Computed values

When Y4HfZr2O12 (P-1) is calculated with r2SCAN meta-GGA, the mixing energy relative to Y4Zr3O12 and Y4Hf3O12 in the P-1 structure is -3.596 meV/atom.